hydroxylated α-Al2O3(0001), with 15.3 bridging OH per nm², reaction O-H* + Sn(OMe)4 → O-Sn(OMe)3* + MeOH (first ligand exchange), 1.37 nm² cell | r2SCAN+rVV10 (remark: charges from the smooth valence density) | Bader charge on the reacting Sn atom in the transition state: 2.46 e